First-principles data

crystal	method	remark	result
the reaction SiHCl* → SiH* + Cl* on Mo(110)	rev-vdW-DF2	this method missed its lab check; the barrier may be far too high, as the path may not begin at the reactant's lowest pose	activation energy (Ea) relative to the adsorbed reactant state 0.36 eV
Ru(PF2)* → Ru* + PF2* on the Ru(0001) surface	RPBE//rev-vdW-DF2	the saddle has no imaginary mode on a rigid slab	activation energy (Ea) relative to the adsorbed reactant state 0.46 eV
cobalt–ligand bond scission Co(CH3CH(CH2)NC(CH3)NCH(CH3)CH3)* → Co* + CH3CH(CH2)NC(CH3)NCH(CH3)CH3* on Al/Co-terminated CoAl(110)	RPBE//rev-vdW-DF2	the program warned about an electronic state; the barrier may be far too high, as the path may not begin at the reactant's lowest pose; DFT didn't follow the whole path	activation energy (Ea) relative to the adsorbed reactant state 1.17 eV
H atom transfer from adsorbed SiHBr3 to the Si-terminated TaSi2(10-12) surface, leaving SiBr3*	RPBE//rev-vdW-DF2	the saddle is mainly another motion than the bond's breaking; the reactant is unbound in this method, so this means little	activation energy (Ea) relative to the adsorbed reactant state 0.18 eV
splitting of surface-bound CH3CH(CH2)O into surface-bound CH3CH(CH)O and one hydrogen adatom on the silicon/titanium-terminated (131) face of C54 TiSi2 (a-axis shortest, c-axis longest)	rev-vdW-DF2	this method missed its lab check	activation energy (Ea) relative to the adsorbed reactant state 0.92 eV
CF3CO* dissociation to CF2CO* + F* at the (211) surface of rhodium	optB88-vdW//rev-vdW-DF2	the same calculation in rev-vdW-DF2 missed its lab check	activation energy (Ea) relative to the adsorbed reactant state 0.88 eV
the reaction cyclo[CHCHCHCHCHCHCHCH]* → CHCHCHCHCHCHCHCH* on Cu(111)	optB88-vdW//rev-vdW-DF2	the same calculation in rev-vdW-DF2 missed its lab check; only an estimate, as no saddle converged	activation energy (Ea) relative to the adsorbed reactant state 2.12 eV; Ea,app (from the gas-phase reactant) 0.40 eV
the reaction SiCl2I* → SiCl2* + I* on Si-terminated NiSi2(111)	optB88-vdW//rev-vdW-DF2	the same calculation in rev-vdW-DF2 missed its lab check	activation energy (Ea) relative to the adsorbed reactant state 0.77 eV